Simulation summary

formula, symmetry, case, method, result, expt.
ordered In₀.₅Ga₀.₅N, R-3m, "biaxial ε_∥ = -1%, (0001) plane", PBEsol on HSE06 bands+SOC, isotropically averaged electron mobility μ_e at 300 K 638.7 cm²/(V s); mean electron mobility in the plane of strain at 300 K 628.5 cm²/(V s); electron mobility μ_e normal to the strain plane at 300 K 659.2 cm²/(V s); Tr(μ_h)/3 at T = 300 K 67.81 cm²/(V s); 300 K average hole mobility in the plane of the applied strain 64.52 cm²/(V s), -
wurtzite ZnS, P6₃mc, -, PBEsol on HSE06 bands+SOC, "isotropically averaged electron mobility μ_e at 300 K 458.9 cm²/(V s); basal-plane electron mobility at 300 K 451.7 cm²/(V s); μ_n (∥ c, T = 300 K) 473.2 cm²/(V s); electron mobility along the stress direction at 300 K 473.2 cm²/(V s); average μ_e perpendicular to the stress direction at T = 300 K 451.7 cm²/(V s); Tr(μ_h)/3 at T = 300 K 41.02 cm²/(V s)", "ZnS (cubic, F-43m): electron mobility = 165 cm²/(V s) (300 K); ZnS (phase not stated): hole mobility = 10 cm²/(V s) (single crystal, 300 K); ZnS (wurtzite, P63mc): electron mobility = 165 cm²/(V s) (along c, drift mobility); ZnS (α, wurtzite, P63mc): electron mobility = 165 cm²/(V s) (in the basal plane)"
In₂AlN₃, P-3m1, -1.2% strain applied along the [0001] axis, PBEsol on HSE06 bands+SOC, isotropically averaged electron mobility μ_e at 300 K 1325 cm²/(V s); electron mobility along the stress direction at 300 K 1408 cm²/(V s); average μ_e perpendicular to the stress direction at T = 300 K 1283 cm²/(V s); Tr(μ_h)/3 at T = 300 K 76.92 cm²/(V s); μ_h along the stress axis at 300 K 116.0 cm²/(V s); mean hole mobility transverse to the applied stress at 300 K 57.35 cm²/(V s), -
rock-salt SrSe, Fm-3m, -, PBEsol on HSE06 bands+SOC, isotropically averaged electron mobility μ_e at 300 K 53.14 cm²/(V s), -